## BiInSe3 (R3m)
HSE06 + spin-orbit coupling results
undoped carriers of each sign (300 K): 3.2e+13 per cm³
undoped carriers of each sign (600 K): 4.1e+16 per cm³
undoped carriers of each sign (900 K): 6.6e+17 per cm³

## ordered Cd0.125Zn0.875Se (F-43m, no. 216)
r2SCAN + spin-orbit coupling results
undoped carriers of each sign (900 K): 1.5e+15 per cm³

## PaOBr3 (C2/m, no. 12)
r2SCAN + spin-orbit coupling results
undoped carriers of each sign (900 K): 1.7e+16 per cm³

## CaCuScSe3 (P21/m)
r2SCAN + spin-orbit coupling results
remark: The undoped crystal's own electrons and holes change the coefficient by 10 μV/K or more up to 10¹⁸ per cm³ at 600 K and up to 10¹⁹ at 900 K, and the second set's often at heavier doping and lower temperature too. Those values, of which some even have their sign reversed, hang on the gap, and on giving electrons and holes the same relaxation time. r2SCAN usually makes a gap too narrow. HSE06 gives these bands a gap of 1.21 eV
undoped carriers of each sign (300 K): 6.5e+14 per cm³
undoped carriers of each sign (600 K): 4.6e+17 per cm³
undoped carriers of each sign (900 K): 5.1e+18 per cm³

## ZnO (P3m1, no. 156)
r2SCAN + spin-orbit coupling results
remark: The undoped crystal's own electrons and holes change the coefficient by 10 μV/K or more up to 10¹⁸ per cm³ at 900 K, and the second set's often at heavier doping and lower temperature too. Those values hang on the gap, and on giving electrons and holes the same relaxation time. r2SCAN usually makes a gap too narrow. HSE06 gives these bands a gap of 2.44 eV
undoped carriers of each sign (900 K): 6e+16 per cm³

## Ag2HgSiTeSe3 (Cm)
r2SCAN + spin-orbit coupling results
remark: The undoped crystal's own electrons and holes change the coefficient by 10 μV/K or more up to 10¹⁹ per cm³ at 600 K and up to 10²⁰ at 900 K, and the second set's often at heavier doping and lower temperature too. Those values, of which some even have their sign reversed, hang on the gap, and on giving electrons and holes the same relaxation time. r2SCAN usually makes a gap too narrow. HSE06 gives these bands a gap of 0.81 eV
undoped carriers of each sign (300 K): 1.5e+16 per cm³
undoped carriers of each sign (600 K): 1.1e+18 per cm³
undoped carriers of each sign (900 K): 6.1e+18 per cm³

## orthorhombic RuB2
HSE06 + spin-orbit coupling results
undoped carriers of each sign (300 K): 2.7e+21 per cm³
undoped carriers of each sign (600 K): 2.8e+21 per cm³
undoped carriers of each sign (900 K): 2.8e+21 per cm³

## BaPtF (R-3m)
HSE06 + spin-orbit coupling results
undoped carriers of each sign (600 K): 8.2e+16 per cm³
undoped carriers of each sign (900 K): 1.6e+18 per cm³

## Janus SnSeS (P3m1)
HSE06 + spin-orbit coupling results
undoped carriers of each sign (900 K): 2.3e+16 per cm³

## marcasite-type RuTe2 (Pnnm)
HSE06 + spin-orbit coupling results
undoped carriers of each sign (600 K): 4.7e+15 per cm³
undoped carriers of each sign (900 K): 2.6e+17 per cm³

## SrLaTa2O3N3 (P1, no. 1)
r2SCAN + spin-orbit coupling results
undoped carriers of each sign (900 K): 4.5e+16 per cm³

## In2SnS (I-42d, no. 122)
r2SCAN + spin-orbit coupling results
remark: The undoped crystal's own electrons and holes change the coefficient by 10 μV/K or more up to 10¹⁹ per cm³ at 300 K, up to 10²⁰ at 600 K and up to 10²⁰ at 900 K, and the second set's often at heavier doping and lower temperature too. Those values, of which some even have their sign reversed, hang on the gap, and on giving electrons and holes the same relaxation time. r2SCAN can close a real gap. HSE06 gives these bands a gap of 0.25 eV
undoped carriers of each sign (300 K): 8.6e+17 per cm³
undoped carriers of each sign (600 K): 4e+18 per cm³
undoped carriers of each sign (900 K): 1e+19 per cm³

## SmMgTl (P-62m, no. 189)
r2SCAN + spin-orbit coupling results
remark: The undoped crystal's own electrons and holes change the coefficient by 10 μV/K or more up to 10²⁰ per cm³ at 300 K, up to 10²⁰ at 600 K and up to 10²¹ at 900 K, and the second set's often at heavier doping and lower temperature too. Those values, of which some even have their sign reversed, hang on the overlap, and on giving electrons and holes the same relaxation time. r2SCAN can close a real gap. In the DFT code and without spin-orbit coupling, HSE06 gives these bands no gap
undoped carriers of each sign (300 K): 1.2e+20 per cm³
undoped carriers of each sign (600 K): 1.9e+20 per cm³
undoped carriers of each sign (900 K): 3.2e+20 per cm³

## Bi2GeS4 (R-3m, no. 166)
r2SCAN + spin-orbit coupling results
remark: The undoped crystal's own electrons and holes change the coefficient by 10 μV/K or more up to 10¹⁸ per cm³ at 600 K and up to 10¹⁹ at 900 K, and the second set's often at heavier doping and lower temperature too. Those values hang on the gap, and on giving electrons and holes the same relaxation time. r2SCAN usually makes a gap too narrow. HSE06 gives these bands a gap of 0.73 eV
undoped carriers of each sign (300 K): 1.2e+15 per cm³
undoped carriers of each sign (600 K): 5.7e+17 per cm³
undoped carriers of each sign (900 K): 6.5e+18 per cm³

## IrGeP (Pmn21)
r2SCAN + spin-orbit coupling results
remark: The undoped crystal's own electrons and holes change the coefficient by 10 μV/K or more up to 10¹⁸ per cm³ at 300 K, up to 10¹⁹ at 600 K and up to 10²⁰ at 900 K, and the second set's often at heavier doping and lower temperature too. Those values hang on the gap, and on giving electrons and holes the same relaxation time. r2SCAN usually makes a gap too narrow. HSE06 gives these bands a gap of 0.45 eV
undoped carriers of each sign (300 K): 5.5e+17 per cm³
undoped carriers of each sign (600 K): 9.8e+18 per cm³
undoped carriers of each sign (900 K): 4.4e+19 per cm³

## CuInS2 (Pna21)
r2SCAN + spin-orbit coupling results
remark: The undoped crystal's own electrons and holes change the coefficient by 10 μV/K or more up to 10¹⁹ per cm³ at 600 K and up to 10²⁰ at 900 K, and the second set's often at heavier doping and lower temperature too. Those values, of which some even have their sign reversed, hang on the gap, and on giving electrons and holes the same relaxation time. r2SCAN usually makes a gap too narrow. HSE06 gives these bands a gap of 1.21 eV
undoped carriers of each sign (300 K): 3.7e+15 per cm³
undoped carriers of each sign (600 K): 5.3e+17 per cm³
undoped carriers of each sign (900 K): 3.8e+18 per cm³

## CaRhIn4 (Pmma, no. 51)
HSE06 + spin-orbit coupling results
undoped carriers of each sign (300 K): 3.5e+21 per cm³
undoped carriers of each sign (600 K): 3.5e+21 per cm³
undoped carriers of each sign (900 K): 3.5e+21 per cm³

## Ba3Te2S (P-3m1, no. 164)
r2SCAN + spin-orbit coupling results
undoped carriers of each sign (900 K): 2.5e+15 per cm³

## Cu3POSe3 (Cm, no. 8)
r2SCAN + spin-orbit coupling results
remark: The undoped crystal's own electrons and holes change the coefficient by 10 μV/K or more up to 10¹⁸ per cm³ at 600 K and up to 10¹⁹ at 900 K, and the second set's often at heavier doping and lower temperature too. Those values, of which some even have their sign reversed, hang on the gap, and on giving electrons and holes the same relaxation time. r2SCAN usually makes a gap too narrow. HSE06 gives these bands a gap of 1.28 eV
undoped carriers of each sign (300 K): 5.2e+14 per cm³
undoped carriers of each sign (600 K): 2.1e+17 per cm³
undoped carriers of each sign (900 K): 2.5e+18 per cm³

## Cu2ZnSnS4 (I-42m)
r2SCAN + spin-orbit coupling results
remark: The undoped crystal's own electrons and holes change the coefficient by 10 μV/K or more up to 10¹⁹ per cm³ at 600 K and up to 10²⁰ at 900 K, and the second set's often at heavier doping and lower temperature too. Those values, of which some even have their sign reversed, hang on the gap, and on giving electrons and holes the same relaxation time. r2SCAN usually makes a gap too narrow. HSE06 gives these bands a gap of 1.16 eV
undoped carriers of each sign (300 K): 1.2e+16 per cm³
undoped carriers of each sign (600 K): 9.7e+17 per cm³
undoped carriers of each sign (900 K): 6.4e+18 per cm³

## CaRu2P2 (I4/mmm, no. 139)
r2SCAN + spin-orbit coupling results
remark: The undoped crystal's own electrons and holes change the coefficient by 10 μV/K or more up to 10²¹ per cm³ at 300 K, up to 10²¹ at 600 K and up to 10²¹ at 900 K, and the second set's often at heavier doping and lower temperature too. Those values, of which some even have their sign reversed, hang on the overlap, and on giving electrons and holes the same relaxation time. r2SCAN can close a real gap. HSE06 gives these bands no gap
undoped carriers of each sign (300 K): 5e+21 per cm³
undoped carriers of each sign (600 K): 5e+21 per cm³
undoped carriers of each sign (900 K): 5.1e+21 per cm³

## Sc3GaC (Pm-3m, no. 221)
HSE06 + spin-orbit coupling results
undoped carriers of each sign (300 K): 8.1e+19 per cm³
undoped carriers of each sign (600 K): 1.2e+20 per cm³
undoped carriers of each sign (900 K): 1.9e+20 per cm³

## Cu2ZnGeSe2S2 (Pmn2_1, no. 31)
HSE06 + spin-orbit coupling results
undoped carriers of each sign (900 K): 4e+15 per cm³

## Sr2Sb2O2S3 (C2/m, no. 12)
r2SCAN + spin-orbit coupling results
undoped carriers of each sign (600 K): 2.4e+14 per cm³
undoped carriers of each sign (900 K): 3.3e+16 per cm³

## HoAgPb (P6_3mc, no. 186)
r2SCAN + spin-orbit coupling results
remark: The undoped crystal's own electrons and holes change the coefficient by 10 μV/K or more up to 10²⁰ per cm³ at 300 K, up to 10²¹ at 600 K and up to 10²¹ at 900 K, and the second set's often at heavier doping and lower temperature too. Those values, of which some even have their sign reversed, hang on the overlap, and on giving electrons and holes the same relaxation time. r2SCAN can close a real gap
undoped carriers of each sign (300 K): 4e+20 per cm³
undoped carriers of each sign (600 K): 4.3e+20 per cm³
undoped carriers of each sign (900 K): 4.8e+20 per cm³

## NaPd3Si2 (Imm2, no. 44)
r2SCAN + spin-orbit coupling results
remark: The undoped crystal's own electrons and holes change the coefficient by 10 μV/K or more up to 10²¹ per cm³ at 300 K, up to 10²¹ at 600 K and up to 10²¹ at 900 K, and the second set's often at heavier doping and lower temperature too. Those values, of which some even have their sign reversed, hang on the overlap, and on giving electrons and holes the same relaxation time. HSE06 gives these bands no gap
undoped carriers of each sign (300 K): 1.2e+21 per cm³
undoped carriers of each sign (600 K): 1.3e+21 per cm³
undoped carriers of each sign (900 K): 1.4e+21 per cm³

## Pt2CdZn (P4/mmm)
r2SCAN + spin-orbit coupling results
remark: The undoped crystal's own electrons and holes change the coefficient by 10 μV/K or more up to 10²¹ per cm³ at 300 K, up to 10²¹ at 600 K and up to 10²¹ at 900 K, and the second set's often at heavier doping and lower temperature too. Those values hang on the overlap, and on giving electrons and holes the same relaxation time
undoped carriers of each sign (300 K): 9.1e+21 per cm³
undoped carriers of each sign (600 K): 9.1e+21 per cm³
undoped carriers of each sign (900 K): 9.2e+21 per cm³

## chalcopyrite BeSnP2
HSE06 + spin-orbit coupling results
undoped carriers of each sign (900 K): 3.4e+15 per cm³

## PbZrO4 (I4_1md, no. 109)
r2SCAN + spin-orbit coupling results
undoped carriers of each sign (900 K): 1.8e+16 per cm³

## Ba2Ge (Pnma, no. 62)
HSE06 + spin-orbit coupling results
undoped carriers of each sign (300 K): 1.3e+16 per cm³
undoped carriers of each sign (600 K): 1e+18 per cm³
undoped carriers of each sign (900 K): 7.1e+18 per cm³

## PtCr2O8 (C2/m, no. 12)
r2SCAN + spin-orbit coupling results
remark: The undoped crystal's own electrons and holes change the coefficient by 10 μV/K or more up to 10¹⁹ per cm³ at 900 K, and the second set's often at heavier doping and lower temperature too. Those values, of which some even have their sign reversed, hang on the gap, and on giving electrons and holes the same relaxation time. r2SCAN usually makes a gap too narrow. HSE06 gives these bands a gap of 2.12 eV
undoped carriers of each sign (600 K): 3.4e+16 per cm³
undoped carriers of each sign (900 K): 1.6e+18 per cm³

## Au2HfTe3 (C2/m, no. 12)
r2SCAN + spin-orbit coupling results
remark: The undoped crystal's own electrons and holes change the coefficient by 10 μV/K or more up to 10¹⁹ per cm³ at 600 K and up to 10²⁰ at 900 K, and the second set's often at heavier doping and lower temperature too. Those values, of which some even have their sign reversed, hang on the gap, and on giving electrons and holes the same relaxation time. r2SCAN usually makes a gap too narrow. HSE06 gives these bands a gap of 0.71 eV
undoped carriers of each sign (300 K): 1.2e+16 per cm³
undoped carriers of each sign (600 K): 2.6e+18 per cm³
undoped carriers of each sign (900 K): 2e+19 per cm³